Simulation summary

ordered HfSe1.5Te0.5 (P-3m1, no. 164), N on the Se site (N_Se) (site 1 of 3), dopant: N, 5.56%
functional: PBE+D3(BJ)
density of states N(E) averaged over approximately EF ± 0.4 eV: 0.218 states/eV per atom

3C-SiC (F-43m)
functional: PET-OMAD-S+D3(BJ) (machine-learned potential)
formation energy from the elements: -0.31 eV per atom
experiment: formation enthalpy -65.3 kJ/mol (β, cubic, 298 K)

zinc blende scandium nitride (F-43m, no. 216), (110) face, 8.6-Å-thick slab
functional: HSE06
conduction band minimum below the vacuum level: 1.84 eV

nickel subsulfide (R32, no. 155), (0001) face, 7.0-Å-thick slab
functional: PBEsol
density of states N(E) averaged over approximately EF ± 0.2 eV: 1.083 states/eV per atom

TiTaRu2 (P4/mmm, no. 123), neutral vacant Ta site (Va_Ta), simulation box of 32 atoms
functional: r2SCAN
density of states N(E) averaged over approximately EF ± 0.4 eV: 0.412 states/eV per atom

InGaO3 (R32, no. 155), Pb on the Ga site (Pb_Ga), 1/8 substitution
functional: PBEsol
lattice constant a: 5.341 angstrom
c-axis lattice parameter: 14.03 angstrom
average bond length at the dopant site (6 nearest neighbors): 2.268 angstrom
volume change per atom: 3.036 %

CuPt-ordered InP0.5As0.5 (R3m, no. 160), (11-20) face, 4.2-Å-thick slab
functional: HSE06
calculated band gap Eg: 2.35 eV

chalcopyrite CuInSe2 (I-42d), (110) surface, 6.1 Å film
functional: revPBE+D3
conduction band minimum below the vacuum level: 4.34 eV
experiment: CuInSe2 (chalcopyrite, I-42d): electron affinity 4.6 eV (p-type)

ScSbSeTe2 (R3m, no. 160), nanosheet, 3 monolayers
functional: PBE+D3(BJ)
energy of cleavage: 0.67 J/m^2

ordered Ge0.25Si0.75 (P3m1, no. 156), neutral H interstitial (H_i), simulation box of 48 atoms
functional: PBE
remark: doubtful
net μ_spin per cell: 0.495 μ_B
maximum local spin moment: 0.021 μ_B

Ta2NbTe6 (C2/m, no. 12), (010) face, 3.6-Å-thick slab
functional: PBEsol
density of states N(E) averaged over approximately EF ± 0.2 eV: 0.833 states/eV per atom

Fe3GeC (Pm-3m, no. 221)
functional: PBE
density of states N(E) averaged over approximately EF ± 0.4 eV: 0.895 states/eV per atom

ordered Sn0.25Si0.25Ge0.5 (P-4m2, no. 115), Ga on the Sn site (Ga_Sn), 1/8 substitution
functional: PBEsol
lattice constant a: 4.085 angstrom
c-axis lattice parameter: 5.839 angstrom
average bond length at the dopant site (4 nearest neighbors): 2.451 angstrom
volume change per atom: -1.402 %

ordered Sn0.1Ge0.9 (R3m, no. 160), Ga on the Sn site (Ga_Sn), 1/4 substitution
functional: PBEsol
substitutional energy: -0.35 eV

Ti2TaNbRu8Al4 (I4/mmm)
functional: PBE
ρ: 9.248 g/cm^3
average distance from each atom to its closest neighbor: 2.652 angstrom
lattice constant a: 6.137 angstrom
c-axis lattice parameter: 12.26 angstrom
mean Ta–neighbor distance (8 nearest neighbors): 2.665 angstrom
mean Nb–neighbor distance (8 nearest neighbors): 2.665 angstrom

Na2CdSnTe4 (I-42m), (100) surface, 4.1 Å film
functional: PET-OMAD-S (machine-learned potential)
surface energy σ: 0.17 J/m^2

Ga3PAs2 (P3m1)
functional: PBE
lattice constant a: 3.993 angstrom
c-axis lattice parameter: 19.75 angstrom

ordered BiSbS1.5Te1.25Se0.25 (Pm, no. 6)
functional: r2SCAN+D3(BJ)
conduction-band effective mass: 0.34 m_e

Cs2LiSbCl6 (P4/mmm, no. 123), neutral H interstitial (H_i), 30-atom cell, chemical potentials of the pure elements
functional: SevenNet-0 (machine-learned potential)
E_form: -0.08 eV

YHfZrTi (Cm, no. 8)
functional: PET-OMat-S (machine-learned potential)
V/N: 23.5 Å³/atom

Sc2PBr3 (P4/mmm, no. 123), Te on the P site (Te_P), 1/4 substitution
functional: PBEsol
density of states N(E) averaged over approximately EF ± 0.4 eV: 0.294 states/eV per atom

TiNiSi2 (Pmn2_1, no. 31)
functional: revPBE
remark: doubtful: it includes the strain energy of another functional's geometry
formation energy from the elements: -0.51 eV per atom

Cd2HgS2Se (P3m1, no. 156), (11-20) face, 8.5-Å-thick slab
functional: PBE
conduction band minimum below the vacuum level: 4.58 eV

Y2ScGaAlN5 (Cm)
functional: PBEsol
conduction-band effective mass: 0.36 m_e